Calculations on a neutral aluminum-on-germanium antisite (site 1 of 2) in La2AuAl6Ge4 (space group R-3m) (52-atom cell, chemical potentials of the pure elements) with r2SCAN meta-GGA yield a formation energy E_f of 0.96 eV. With DFT (PBEsol), we obtain for Zn2ZrGe2 (space group Cmcm) a V/N of 16.2 Å³/atom. Calculations on the (11-20) facet of InGa2B2Sb5 (space group R3m) (film thickness 6.1 Å) with optPBE-vdW yield a DOS near EF (about ±0.2 eV) of 0.166 states/eV per atom. Calculations on scandium incorporated on the platinum sublattice in 1T-PtS2 (space group P-3m1) (on 1 of 9 sublattice sites) with HSE06 hybrid DFT (remark: doubtful: it includes the strain energy of another functional's geometry) yield a substitutional energy of -2.43 eV. With PBEsol+U, we obtain for the (100) surface of AmOCl (space group P4/nmm) (5.9 Å film) a net magnetic moment μ of 2.00 μB per atom. With DFT (PBEsol), we obtain for the (110) surface of CaYPt2 (space group Fm-3m) (9.7 Å film) a theoretical band gap of 0.00 eV. Calculations on a neutral Ni vacancy in MoNi3 (space group P63/mmc) (24-atom cell, Ni-rich) with r2SCAN meta-GGA yield a formation energy E_f of 1.72 eV. With vdW-DF3-opt2, we obtain for tin incorporated on the indium sublattice (site 1 of 2) in In2AlAs3 (space group P63mc) (on 1 of 16 sublattice sites) a theoretical HOMO-LUMO gap of 0.000 eV. Calculations on sulfur incorporated on the arsenic sublattice in Rb2GeAs2 (space group Ibam) (on 1 of 12 sublattice sites) with DFT (PBEsol) (remark: doubtful: it relaxed to a cell whose proportions differ from the given one's by over 8%) yield a M_tot per cell of 1 Bohr magnetons and a highest spin magnetic moment among all atomic sites of 0.087 Bohr magnetons. With HSE06 hybrid DFT, we obtain for a neutral U vacancy in K2UO4 (space group I4/mmm) (35-atom cell) (remark: doubtful) a theoretical widest band gap in the vicinity of the Fermi level of 2.886 eV. With HSE06 hybrid DFT, we obtain for a 2D sheet of SrGe2As2 (space group R-3m) (layer count 2) an electron affinity χ of 3.65 eV. With r2SCAN meta-GGA, we obtain for a thin film exposing the (11-20) face of SrCu3 (t ≈ 10 Å, outermost Cu atoms replaced with Zn) an E_vac − EF of 3.36 eV.